DFT results

[DFT-LDA] In2Al2AsBi3 (P-4m2): bulk elastic modulus = 48 GPa
[HSEsol] Ta2Pb (I4/mmm): bulk elastic modulus = 176 GPa
[MACE-MPA-0 (machine-learned potential)] Sc2NiZn (P4/mmm): bulk elastic modulus = 81 GPa
[DFT (PBEsol)] InBP2 (R3m): bulk elastic modulus = 86 GPa
[DFT (r2SCAN)] Au3TaTe4 (P-43m): bulk elastic modulus = 30 GPa
[hybrid DFT (HSE06)] TaWGe2 (Pm): bulk elastic modulus = 190 GPa
[DFT (PBEsol)] CaPdZn (Imma): bulk elastic modulus = 81 GPa
[rev-vdW-DF2] ordered AlSe0.5S0.5 (R3m): bulk elastic modulus = 32 GPa
[DFT (PBEsol)] Cu2CaSnSe3S (Cm): bulk elastic modulus = 57 GPa
[DFT (PBEsol)] Na2Ag2Br3I (P4/mmm): bulk elastic modulus = 33 GPa
[PET-OMat-S (machine-learned potential)] VSi5C6 (P3m1): bulk elastic modulus = 205 GPa
[MACE-MPA-0 (machine-learned potential)] TiTa2Nb3C3 (R3) (remark: doubtful: the cell is unstable against strain in DFT): bulk elastic modulus = 233 GPa